| formula | symmetry | system | method | theoretical band gap [eV] |
|---|---|---|---|---|
| WSe3 (tungsten triselenide) | P4/ncc | -3% biaxial strain in the (001) plane | HSE06 hybrid DFT | 0.6 |
| Cd2ZnSTe2 | Imm2 | - | HSE06@PBE | 1.5 |